Computed values

Compound & Space group & Method & Imaginary part of the dielectric constant due to interband transitions at 0.5 eV & Imaginary part of the dielectric constant due to interband transitions at 0.75 eV & Imaginary part of the dielectric constant due to interband transitions at 1 eV & Imaginary part of the dielectric constant due to interband transitions at 1.25 eV & Imaginary part of the dielectric constant due to interband transitions at 1.5 eV & Imaginary part of the dielectric constant due to interband transitions at 2 eV \\
\hline
tetragonal SnAg$_{2}$Y$_{2}$ & P4/mbm & r²SCAN & 40 & 31 & 39 & 32 & 20 & 19 \\